When a surface Ir atom (bonded to 9 Ir, and to I of the adsorbate; 1.2 Å below the adsorbate-free surface's top heavy atom; one of 2 alike) beside reacted SiH2I2 (split into HISi (on Ir and O), OH (with O from the slab, with no bond to the surface) and I (on Ir)) on Ir(111), with a quarter layer of O in fcc hollows (2×2) (coverage 0.98 per nm²) is calculated with RPBE ΔSCF on r2SCAN+rVV10 geometries (remark: its lab check passed, but had no case like this; other products may be lower), the Ir 4f7/2 binding energy (referenced to the Fermi level, calibrated to one measured line) is 60.32 eV and the ΔEB(Ir 4f7/2) relative to the substrate line is -0.49 eV.